Simulation summary

Calculations on InGa2Al3N6 (P3m1) ((0001) biaxial strain, ε = -0.75%) with PBEsol+D3(BJ) yield a calculated band gap of 1.1 eV.